low-density a-InGaZnO4 (ρ = 5.24 g/cm³), Zn atom (bonded to 4 O at 1.93 to 2.03 Å) (the higher in coupling of 2 such), pristine, quenched model 5 / r2SCAN with semicore states (remark: such values missed their lab check; a learned potential made the glass) / C_Q(⁶⁷Zn): 29.5 MHz
amorphous GaZnO_x (Ga/Zn = 1/5), Zn atom (bonded to 3 O; 2.92 Å from the defect) at an O vacancy holding one H (charge +1; as H on metal; the missing O was bonded to 1 Ga and 2 Zn; nearest metals Ga at 1.9 Å, Zn at 2.0 Å, Zn at 2.6 Å, Zn at 2.8 Å and Zn at 2.9 Å) / LAK on r2SCAN geometries (remark: such values missed their lab check; a learned potential made the glass; includes a lasting rearrangement of the glass) / C_Q(⁶⁷Zn): 48.1 MHz
amorphous mixed oxide of indium, gallium and zinc in the atomic proportions 5:1:3, Zn atom (bonded to 4 O at 1.97 to 2.02 Å), pristine, quenched model 3 / r²SCAN (remark: such values missed their lab check; a learned potential made the glass; the sign means little, as η is near 1) / C_Q(⁶⁷Zn): -12.3 MHz / electric field gradient asymmetry parameter: 0.93
amorphous In-Zn oxide (In:Zn = 1:3), Zn atom (bonded to 5 O at 2.01 to 2.20 Å), defect-free, quenched sample 3 / HSE06 on r2SCAN geometries (remark: such values missed their lab check; a learned potential made the glass) / C_Q(⁶⁷Zn): 12.3 MHz